Calculations on the band of the rock of CH3 bonded to Si (the highest in wavenumber of 3 such; 3 modes per cell) at the reacting site after the step Hf-O-H* + SiMe3(NMe2) → Hf-O-SiMe3* + HNMe2 (earlier: HfCl4 binds at O-H and loses Cl as HCl, then H2O replaces the grafted group's Cl with OH, releasing HCl (three times)) on hydroxylated (101) face of α-cristobalite SiO2 with 4.9 OH nm⁻² present as single silanols (lateral cell size 1.6 nm²) with r²SCAN+rVV10 (remark: such values missed their lab check in r2SCAN+rVV10; the product may have lower forms) yield a harmonic wavenumber (intensity-weighted mean) of 861 cm-1 and a harmonic wavenumber with D in place of H of 741 cm-1.